Q: What does r2SCAN+U give for Co2InSnO6 (R3, No. 146)?
A: The mean on site force constant (Co) is 304 N/m, the mean on site force constant (In) is 261 N/m, the mean on site force constant (Sn) is 413 N/m and the mean on site force constant (O) is 220 N/m.

Q: What does r2SCAN+U give for NiVO4 (C2/m, No. 12)?
A: The mean on site force constant (Ni) is 355 N/m, the mean on site force constant (V) is 558 N/m and the mean on site force constant (O) is 237 N/m.

Q: What does r2SCAN+rVV10 give for zirconium nitride iodide (R-3m, No. 166)?
A: The mean on site force constant (Zr) is 271 N/m, the mean on site force constant (N) is 223 N/m and the mean on site force constant (I) is 88 N/m.

Q: What does r2SCAN give for GdBi2AuO6 (P2/m, No. 10)?
A: The mean on site force constant (Gd) is 160 N/m, the mean on site force constant (Bi) is 198 N/m, the mean on site force constant (Au) is 452 N/m and the mean on site force constant (O) is 159 N/m.

Q: What does r2SCAN give for MgCdS2 (R-3m)?
A: The mean on site force constant (Mg) is 67 N/m, the mean on site force constant (Cd) is 72 N/m and the mean on site force constant (S) is 91 N/m.

Task: estimate the r2SCAN+rVV10 result for AgAlP2Se6 (C2, No. 5).
Answer: mean on site force constant (Ag) 24 N/m, mean on site force constant (Al) 107 N/m, mean on site force constant (P) 286 N/m and mean on site force constant (Se) 122 N/m

Q: What does r2SCAN give for Gd5Ru2O12 (C2/m)?
A: The mean on site force constant (Gd) is 213 N/m, the mean on site force constant (Ru) is 539 N/m and the mean on site force constant (O) is 183 N/m.

Task: estimate the r2SCAN result for Sr2RuH6 (Fm-3m, No. 225).
Answer: mean on site force constant (Sr) 87 N/m, mean on site force constant (Ru) 440 N/m and mean on site force constant (H) 76 N/m

Task: estimate the r2SCAN+rVV10 result for BeCdSn2As4 (I-42m, No. 121).
Answer: mean on site force constant (Be) 118 N/m, mean on site force constant (Cd) 102 N/m, mean on site force constant (Sn) 164 N/m and mean on site force constant (As) 155 N/m

Task: estimate the r2SCAN result for Ti2GeSi3 (C2221, No. 20).
Answer: mean on site force constant (Ti) 218 N/m, mean on site force constant (Ge) 145 N/m and mean on site force constant (Si) 132 N/m

Task: estimate the r2SCAN+rVV10 result for Ta2PdSe2S4 (C2/m, No. 12).
Answer: mean on site force constant (Pd) 188 N/m, mean on site force constant (Ta) 283 N/m, mean on site force constant (Se) 150 N/m and mean on site force constant (S) 166 N/m

Q: What does r2SCAN give for NiAs-type chromium monoselenide?
A: The mean on site force constant (Cr) is 80 N/m and the mean on site force constant (Se) is 87 N/m.

Task: estimate the r2SCAN result for Li4Al3Ge3O12Br sodalite.
Answer: mean on site force constant (Li) 52 N/m, mean on site force constant (Al) 472 N/m, mean on site force constant (Ge) 634 N/m, mean on site force constant (O) 303 N/m and mean on site force constant (Br) 28 N/m

Task: estimate the r2SCAN result for BaAuSn3 (I4mm, No. 107).
Answer: mean on site force constant (Ba) 39 N/m, mean on site force constant (Au) 78 N/m and mean on site force constant (Sn) 88 N/m

Q: What does r2SCAN give for ThO2 (Fm-3m)?
A: The mean on site force constant (Th) is 299 N/m and the mean on site force constant (O) is 151 N/m.

Task: estimate the r2SCAN+U result for Mn2CrSbO6 (P21/c, No. 14).
Answer: mean on site force constant (Mn) 134 N/m, mean on site force constant (Cr) 327 N/m, mean on site force constant (Sb) 577 N/m and mean on site force constant (O) 212 N/m